DFT results

monoclinic (P21/c) Hf0.5Zr0.5O2 with Si on 6.25% of the cation sites (clamped to the polar phase's (001) plane at +3% biaxial strain, in its own lowest orientation, one quasi-random Hf15Zr15Si2O64 cell) was studied in r2SCAN+rVV10, where its mean Bader net atomic charge on silicon equals 3.29 e, its mean Bader net atomic charge on hafnium equals 2.73 e, its mean Bader net atomic charge on zirconium equals 2.68 e and its mean Bader net atomic charge on oxygen equals -1.37 e.
Within r2SCAN+rVV10, P42/nmc tetragonal ZrO2 containing 6.25% silicon on the metal sites (epitaxial constraint: polar phase (001), biaxial strain +2%, orientation of lowest energy for this phase, 1 SQS, Zr30Si2O64) (remark: the tetragonal cell is distorted, and is tetragonal only on average) is found to have a mean Bader net atomic charge on silicon of 3.31 e, a mean Bader net atomic charge on zirconium of 2.69 e and a mean Bader net atomic charge on oxygen of -1.36 e.
Within r2SCAN+rVV10, polar orthorhombic (Pca21) HfO2 with Si on 6.25% of the cation sites (epitaxial constraint: polar phase (001), biaxial strain +2%, orientation of lowest energy for this phase, 1 SQS, Hf30Si2O64) is found to have a mean Bader net atomic charge on silicon of 3.30 e, a mean Bader net atomic charge on hafnium of 2.73 e and a mean Bader net atomic charge on oxygen of -1.38 e.